[PBE0-D3(BJ)/SMD//B3LYP-D4] Hf–N hydrolysis step in wet etching of surface-oxidized hafnium nitride by aqueous acid (H3O⁺ on the HfF3-NHHf(OH)3 cluster), 1 M etchant, +3 explicit H2O, hydrolytic cleavage (remark: this method missed its lab check; the change with temperature is unreliable; the metal has fewer neighbors than in many solids, so may react far more easily than its film; the metal may hold too few waters; ωB97M-V's barriers on metals are below measured ones; forms with a further bridge, which can be much lower, were left out): common logarithm of the transition-state theory (TST) rate per bond per second in 1 molar etchant at 80 °C = 2.5, common logarithm of the transition-state theory (TST) rate per bond per second in 1 molar etchant at 160 °C = 4.5
[LC-ωPBE-D3(BJ)/SMD//B3LYP-D4] cleavage of the Si–N bond in the silicon nitride model cluster Si(NHSiH3)(OH)2-NHSiH3 by aqueous OH⁻ in the presence of N(CH3)4⁺, 3 additional explicit water molecules, 1 M preassociated etchant, associative pathway (remark: this method missed its lab check; the change with temperature is unreliable; ωB97M-V's Si-N barriers are far below those from measured etch rates): decadic logarithm of the Eyring–Polanyi rate per bond in s⁻¹ at 80 °C with the pre-formed etchant complex at 1 mol dm⁻³ = 3.9
[LC-ωPBE-D3(BJ)/SMD//B3LYP-D4] aqueous oxidation of the Si-Si bond of SiF-Si at a corner of a ten-atom cage cut from silicon and capped with H, as on a (111) face (a cluster model of silicon) by peracetic acid with HF, 3 extra explicit H2O, preassociated etchant at 1 mol/L, multistep oxidation (remark: this method missed its lab check; the change with temperature is unreliable): decadic logarithm of the Eyring–Polanyi rate per bond in s⁻¹ at 80 °C with the pre-formed etchant complex at 1 mol dm⁻³ = -3.9